Calculated properties

According to r2SCAN meta-GGA, a Zn atom (bonded to 4 O; 3.53 Å from the defect) at interstitial H (charge -1; as H on metal; nearest metals In at 1.8 Å, Zn at 2.7 Å, In at 2.8 Å, Zn at 2.9 Å and Zn at 2.9 Å) in amorphous In-Zn oxide (In:Zn = 1:5) (remark: such values missed their lab check; a learned potential made the glass; usually not the lowest form at this charge; includes a lasting rearrangement of the glass) has a quadrupole coupling C_Q of ⁶⁷Zn of 10.7 MHz and a field-gradient asymmetry η of 0.49.